Crystal; Symmetry; Case; Functional; Remark; WF [eV]
Ta2WMn(110); P4/mmm; film 11.0 angstroms in thickness; vdW-DF-cx; -; 4.84
RuAgCu2(11-20); P3m1; film 5.3 angstroms in thickness; DFT-r2SCAN; doubtful; 4.42
Ca2MnBiO6(010); C2/m; film 8.3 angstroms in thickness; DFT (LDA); not the ground state; 4.95
ordered Hf0.8Ti0.2Zn(110); P4/mmm; film 6.8 angstroms in thickness; HISS+SOC; doubtful: the k-mesh, or the interpolation on it, may be too coarse; 4.54
La3Pt4Ge2; C2/m; (110) surface, 8.0 Å film; DFT-r2SCAN; -; 3.32
HfFeP(100); Pnma; film 9.3 angstroms in thickness; DFT-PBEsol; -; 4.80
SrCuGa2Al(100); I-4m2; film 6.3 angstroms in thickness; MS-B86bl; -; 3.36
Pd8SbSe2(100); C2/m; film 7.0 angstroms in thickness; DFT-r2SCAN; -; 4.72
Y2Ni2Sn(100); P4/mbm; film 7.3 angstroms in thickness; WC; -; 2.51
PdNi4S8; F-43m; (001) surface, 14.2 Å film; r2SCAN+rVV10; -; 5.55
HfZrAsP(11-20); R3m; film 7.3 angstroms in thickness; DFT-HSE06; -; 3.90
TaCrAlC; P-6m2; (11-20) surface, 7.4 Å film; N12; doubtful; 3.48